First-principles data

[DFT (PBE)] niobium diarsenide (space group No. 12): ΔEf = -0.54 eV per atom
[r2SCAN+rVV10] AlHSe (space group No. 15): ΔEf = -0.60 eV per atom
[HSEsol] K₂Ag₃InTe₄ (space group No. 132): ΔEf = -0.59 eV per atom
[DFT (PBE)] Cs₂CaH₄ (space group No. 139): ΔEf = -0.34 eV per atom
[DFT (PBE)] Cs2PbI4 (space group Fd-3m): ΔEf = -1.13 eV per atom
[DFT (r2SCAN)] FrTlSn₂Po₆ (space group No. 1): ΔEf = -0.28 eV per atom
[r2SCAN+U] BaV(PO4)2 (space group C2/m): ΔEf = -2.81 eV per atom
[DFT (r2SCAN)] SrRh₃Cd₂ (space group No. 191): ΔEf = -0.17 eV per atom